Calculated properties

compound	symmetry	system	theory	remark	result
orthorhombic Mg3ZnSn2O8	No. 44	V(O) (q = 0) defect (next to 2 Mg, 1 Sn and 1 Zn), pure-element reservoirs, 28-atom supercell	r2SCAN+D3(BJ)	-	defect formation energy 5.0 eV
orthorhombic Mg4Te3S	No. 38	-	r²SCAN	doubtful: the cell and its end members may not have kept one structure	energy of mixing from MgTe and MgS in the P42/mnm structure 37.04 meV/atom